Simulation summary

| Crystal | Space group | Functional | Lowest optical-branch frequency at the BZ center (negative for an imaginary mode) [1/cm] |
|---|---|---|---|
| HfS3Se3Zr2 | P1 | r2SCAN+D3(BJ) | 61.10 |